First-principles data

Q: What does r2SCAN meta-GGA give for Nb₂MoPd (P4/mmm)?
A: The lowest zone-center optical phonon frequency (negative if imaginary) is 129.2 1/cm.

Task: estimate the r2SCAN+SOC result for Ag₂B (P3̄m1).
Answer: atomic volume 14.1 Å^3/atom

Q: What does HSE06 hybrid DFT give for Zr3Ga5 (Pmmm)?
A: The ΔH_f is -0.61 eV per atom.

Q: What does HSE06 hybrid DFT give for ZrMnCo₃Cu (R3m)?
A: The net magnetic moment μ is 1.43 μB/atom.

Q: What does HSE06 hybrid DFT give for FePb2 (I4/mcm) (remark: doubtful; without LO-TO splitting)?
A: The highest-frequency Γ mode without LO–TO splitting is 150 1/cm.

Task: estimate the HSE06 hybrid DFT result for HfSSe (C2/m).
Answer: computed smallest direct gap 1.387 eV

Task: estimate the r2SCAN meta-GGA result for CrFe4 (I4/mmm) (remark: doubtful).
Answer: net magnetic moment μ 1.65 μB/atom

Task: estimate the MACE-MPA-0 (machine-learned potential) result for Cs₃TeO₄Cl (P4̄3m).
Answer: lowest zone-center optical phonon frequency (negative if imaginary) 33.68 1/cm